ZrPd₂Si₂ (zirconium palladium silicide) (space group No. 139) | DFT-PBEsol | N(E) within ~0.4 eV of E_F: 0.515 states/eV per atom